r2SCAN+rVV10 run on H-terminated Si(110) (apart from the reaction site), band of the Si-H stretch of SiH bonded to three Si (mixed with the Ge-H stretch of GeH3 bonded to Si; 3 modes per cell) at the reacting site after the step Ge2H6(g) → GeH3* + GeH3* (at two bonded surface atoms (bare Si and bare Ge)), 1.3 nm² supercell (remark: not checked against measurements; the product may have lower forms) finished: infrared intensity I_⊥ (per cell, field perpendicular to the surface plane) = 12 km/mol
DFT-PBEsol run on hydroxylated α-Al2O3(0001) surface with 15.3 bridging OH groups per nm², band of the bend of OH bonded to two Al and Ti (mixed with the bend of OH bonded to two Al; the 3rd highest in wavenumber of 4 such; one mode per cell) at the reacting site after the step O-SiMe3* + TiCl4 → O-TiCl3* + SiMe3Cl (earlier: SiMe3(NMe2) binds at O-H and loses NMe2 as HNMe2), 1.4 nm² supercell (remark: not checked against measurements; the product may have lower forms) finished: infrared intensity I_⊥ (per cell, field perpendicular to the surface plane) = 84 km/mol
rev-vdW-DF2 run on amorphous SiO2 surface carrying 4.1 × 10¹⁴ OH/cm², band of the Si-O stretch of O bonded to Mo and Si (the lower in wavenumber of 2 such; one mode per cell) at the reacting site before the step O-H* + (O)2MoCl3* → (O)3MoCl2* + HCl (earlier: MoCl5 binds at O-H and loses Cl as HCl, then the grafted group loses Cl as HCl to another O-H), 1.5 nm² supercell (remark: not checked against measurements; one small patch, and a learned potential made the glass; less sure, as it couples to atoms that were held) finished: infrared intensity I_⊥ (per cell, field perpendicular to the surface plane) = 14 km/mol
rev-vdW-DF2 run on adsorbate-free Mo(110), band of the C-C stretch of CH bonded to two C, Mo and Pt (mixed with the bend of CH bonded to two C and three Mo; the higher in wavenumber of 2 such; one mode per cell) at the reacting site after the step Pt(MeCp)Me3 → Pt(MeCp)Me2* + Me*, 1.1 nm² supercell (remark: not checked against measurements; other bonds also changed, which the equation doesn't show; the product may have lower forms) finished: infrared intensity I_⊥ (per cell, field perpendicular to the surface plane) = 0.3 km/mol
r2SCAN+rVV10 run on amorphous InGaZnO4 surface carrying 6.9 × 10¹⁴ OH/cm², band of the W-O stretch of OH bonded to Ga and W (mixed with the bend of OH bonded to Ga and In; one mode per cell) at the reacting site before the step O-H* + O-WF5* → (O)2WF4* + HF (earlier: WF6 binds at O-H and loses F as HF), 1.2 nm² supercell (remark: not checked against measurements; one small patch, and a learned potential made the glass) finished: infrared intensity I_⊥ (per cell, field perpendicular to the surface plane) = 6.1 km/mol
r2SCAN+rVV10 run on (0001) surface of β-Si3N4 bearing 6.0 NH2 and 6.0 NH per square nanometer, band of the Si-N stretch of NH2 bonded to Si (3 modes per cell) at the reacting site before the step N-H* + Mo(NtBu)2(NMe2)2 → N-Mo(NtBu)2(NMe2)* + HNMe2, 1.5 nm² supercell (remark: not checked against measurements) finished: infrared intensity I_⊥ (per cell, field perpendicular to the surface plane) = 71 km/mol
DFT-PBEsol run on adsorbate-free Ru(0001), band of the symmetric Ru-C stretch of CH3 bonded to three Ru (one mode per cell) at the reacting site after the step OMe* → O* + CH3* (earlier: OMe is adsorbed alone), 1.0 nm² supercell (remark: not checked against measurements; the product may have lower forms) finished: infrared intensity I_⊥ (per cell, field perpendicular to the surface plane) = 0.0 km/mol
DFT-PBEsol run on hydroxylated monoclinic HfO2(001), with 7.6 bridging OH per nm², band of the antisymmetric Hf-O stretch of O bonded to three Hf (mixed with the bend of OH bonded to two Hf; the highest in wavenumber of 3 such; one mode per cell) at the reacting site after the step O-H* + O-HfCl3* → (O)2HfCl2* + HCl (earlier: HfCl4 binds at O-H and loses Cl as HCl; one surface proton had also moved), 1.1 nm² cell (remark: not checked against measurements; the product may have lower forms) finished: infrared intensity I_⊥ (per cell, field perpendicular to the surface plane) = 110 km/mol
rev-vdW-DF2 run on adsorbate-free Cu(100), band of the rock of CH3 bonded to N (the 2nd highest in wavenumber of 4 such; one mode per cell) at the reacting site after the step SiMe3(NMe2) → SiMe3* + NMe2*, 1.0 nm² supercell (remark: not checked against measurements; the product may have lower forms) finished: infrared intensity I_⊥ (per cell, field perpendicular to the surface plane) = 0.0 km/mol
DFT-PBEsol run on hydroxylated hexagonal La2O3(0001) with 10.0 × 10¹⁴ OH per cm², band of the bend of OH bonded to three La (mixed with the antisymmetric La-O stretch of OH bonded to three La; the 5th highest in wavenumber of 6 such; 6 modes per cell), 1.2 nm² supercell (remark: not checked against measurements; one of several forms of this termination; rough, from few k-points) finished: in-plane IR intensity per cell (x + y) = 830 km/mol
rev-vdW-DF2 run on Si0.25Ge0.75(001)-2×1 (clean), band of the umbrella of CH3 bonded to Si (one mode per cell) at the reacting site after the step SiH3CH3(g) → SiH2CH3* + H* (at the two atoms of one dimer (bare Si and bare Si)), 2.5 nm² supercell (remark: not checked against measurements; the product may have lower forms) finished: infrared intensity I_⊥ (per cell, field perpendicular to the surface plane) = 0.1 km/mol
r2SCAN+rVV10 run on GaAs(110), with one OH on each top Ga and one H on each top As, band of the symmetric Mo-O stretch of O bonded to Mo (one mode per cell) at the reacting site after the step O-H* + MoO2Cl2 → O-MoO2Cl* + HCl, 1.4 nm² cell (remark: not checked against measurements; the product may have lower forms) finished: infrared intensity I_⊥ (per cell, field perpendicular to the surface plane) = 23 km/mol